First-principles data

| Formula | Symmetry | Functional | r2SCAN electronic dielectric constant |
|---|---|---|---|
| ilmenite-type CaPbO3 | #148 | DFT (r2SCAN) | 4.44 |
| Th10Hf5TiO32 | #3 | DFT (r2SCAN) | 4.51 |
| Sb2TeSe2 | #160 | DFT (r2SCAN) | 25.70 |
| P4O10 | #217 | DFT (r2SCAN) | 1.97 |
| ZnAl2S4 | P1 | DFT (r2SCAN) | 4.17 |
| SrO2 | #1 | DFT (r2SCAN) | 3.30 |
| BaCl2 | #166 | DFT (r2SCAN) | 2.36 |
| tetragonal BaC2 | I4/mmm | DFT (r2SCAN) | 3.30 |
| Na4SnTe4 | #114 | DFT (r2SCAN) | 5.29 |
| Lu2B4O9 | #7 | DFT (r2SCAN) | 3.12 |
| ZnGa2GeP4 | #82 | DFT (r2SCAN) | 9.99 |
| BaTe2O7 | #13 | DFT (r2SCAN) | 3.54 |